Simulation summary

## BaAl4Sb2O12(100) surface [No. 87], a half-occupied layer of Ba termination above 2 O, from the bulk band edges
HSE results
valence band maximum below the vacuum level: 7.33 eV